BEEF-vdW run on Au4 Pd1 Sn1 (C2/m), +0.75% biaxial strain in the (010) plane finished: density of states within about 0.2 eV of the Fermi level = 0.360 states/eV per atom
optB88-vdW run on SrCr2C2 (I4/mmm) finished: calculated band gap = 0.00 eV
SevenNet-0 (machine-learned potential) run on Co1 Ni1 P1 (P4/nmm) (remark: without LO-TO splitting) finished: highest zone-center phonon = 409 cm⁻¹
SOGGA run on silver indium sulfide (P-4m2) finished: formation energy = -0.39 eV per atom
r²SCAN run on Al2 Mg5 Ti1 (C222) finished: density = 2.343 g/cm³, mean distance to the nearest neighbour = 2.967 Å, lattice constant a = 6.110 Å, lattice constant b = 8.459 Å, lattice constant c = 6.125 Å, mean distance from Ti to its 12 nearest neighbours = 3.015 Å
r²SCAN run on ordered Ge0.875Si0.125 (P-43m) finished: formation energy = 0.00 eV per atom
r2SCAN+rVV10 run on HfFe4Au (F-43m) finished: volume = 13.8 Å³ per atom
AM05 run on Y2Co3Al (R-3m) finished: calculated band gap = 0.00 eV
SevenNet-0+D3(BJ) (machine-learned potential) run on MgCd2Zn2O5 (R3m), +2% biaxial strain in the (10-10) plane finished: lowest optical phonon at the zone centre (negative if imaginary) = 35.92 cm⁻¹
r²SCAN run on C5 Hf1 Nb2 Si2 (P3m1) finished: lowest optical phonon at the zone centre (negative if imaginary) = 46.83 cm⁻¹
r²SCAN run on K2 O6 W1 Zr1 (Fm-3m) finished: lattice constant a = 8.072 Å, density = 5.673 g/cm³, mean distance to the nearest neighbour = 2.134 Å
r²SCAN run on CaWO4 (I41/a) finished: lowest optical phonon at the zone centre (negative if imaginary) = 84.73 cm⁻¹
HSE06 run on Al3 N6 Sc2 Y1 (P3m1) finished: calculated band gap = 1.08 eV
PET-OMAD-S (machine-learned potential) run on ordered Ta0.8Nb0.2W (P4/mmm) finished: elastic constant C44 = 60.24 GPa, Poisson's ratio (Hill average) = 0.380, longitudinal speed of sound in a polycrystal = 4.209 km/s, transverse speed of sound in a polycrystal = 1.851 km/s, elastic Debye temperature = 244.2 K
PBEsol run on iron diarsenide (I4/mcm) finished: density = 8.129 g/cm³, mean distance to the nearest neighbour = 2.497 Å, lattice constant a = 5.631 Å, lattice constant c = 5.300 Å, mean distance from the As site to its 15 nearest neighbours = 2.890 Å; vs experiment: FeAs2 (loellingite, Pnnm): density = 7.4 g/cm³
LDA run on Ni1 Si4 Ti1 (R-3m) finished: volume = 14.1 Å³ per atom
HISS run on Ba1 Ga2 In1 Zn1 (F222) finished: calculated band gap = 0.00 eV
r²SCAN run on Cu1 S2 Se1 Sn1 Y1 (Cc) finished: electron effective mass = 0.77 electron masses
PBEsol run on As1 O8 Sb1 Sc1 Y1 (I-4m2) finished: formation energy = -2.29 eV per atom
MACE-MPA-0 (machine-learned potential) run on N2 Sc1 Ti2 (Immm) finished: bulk modulus = 153 GPa
PBEsol run on Lu4 O9 Sr3 (R32) finished: formation energy = -3.27 eV per atom
PBEsol run on D022 TaPt3 (I4/mmm) finished: formation energy = -0.73 eV per atom
PBEsol+DMFT run on inverse Heusler Mn2FeGa (F-43m), -1% biaxial strain in the (001) plane finished: largest lasting moment of a d shell in the paramagnet = 2.898 μB, largest instantaneous moment of a d shell = 3.223 μB
r2SCAN+D3(BJ)-ATM+SOC run on Ba1 Bi2 Ca1 Zn1 (Cmc2_1), +1.5% biaxial strain in the (001) plane finished: calculated band gap = 0.00 eV
PBEsol run on MnFeAl2 (P4/mmm), +2% biaxial strain in the (100) plane, other dimensions held (remark: without LO-TO splitting) finished: highest zone-center phonon = 331 cm⁻¹
HSE06 run on Mg2 P1 Sb3 Si2 (C2) finished: calculated band gap = 1.39 eV
PBEsol run on Zr2Fe2Al (Immm), +3% uniaxial strain along [100] finished: density of states within about 0.2 eV of the Fermi level = 0.755 states/eV per atom, energy relative to the unstrained cell = 5.424 meV/atom, uniaxial stress, positive in tension = 3.785 GPa
PBEsol run on C1 Ge5 Si2 (Cmm2), at 4 GPa finished: volume = 18.0 Å³ per atom
LDA run on Rh4CuAl5 (P4/mmm) (remark: doubtful: it includes the strain energy of another functional's geometry) finished: formation energy = -0.93 eV per atom
PBEsol+DMFT run on ordered Hf0.75Ti0.25C (P4/mmm) finished: calculated band gap = 0.00 eV
revTPSS run on Zn5S4Se (R3m) finished: calculated band gap = 1.75 eV
vdW-DF2 run on Pt1 Ti1 Zn1 (Cmcm) finished: volume = 16.7 Å³ per atom